dissociation step *CHC → *CH + *C on the (111) facet of Al3Sc terminated by both Al and Sc by rev-vdW-DF2 (remark: not checked against measurements; an adsorbed atom has sunk below the surface) → ΔE_rxn (species adsorbed separately) -0.34 eV
surface decomposition of CH2CHCHCH2* to CH2CHCHCH* + H* on the Si termination of tetragonal-phase MoSi2(112) by rev-vdW-DF2 (remark: not checked against measurements) → ΔE_rxn (species adsorbed separately) 0.26 eV
surface dissociation step H2(ad) → 2 H(ad) on iridium(111) with a pre-existing oxygen coverage of 9.7 atoms per nm², 1.03 nm² cell by RPBE//rev-vdW-DF2 (remark: not checked against measurements; the layer rearranges into a higher form than its reference, and a lower one may exist; the search may have missed a lower arrangement of the layer) → ΔE_rxn (species adsorbed separately) 0.24 eV
the reaction Ru(acac)2* + H* → Ru(acac)* + Hacac* on Ru(10-11), Hacac: acetylacetone (enol), acac: acetylacetonate by RPBE//rev-vdW-DF2 (remark: this method puts whole depositions too far uphill; close to its periodic image, so may depend on the cell's size) → ΔE_rxn (species adsorbed separately) -0.05 eV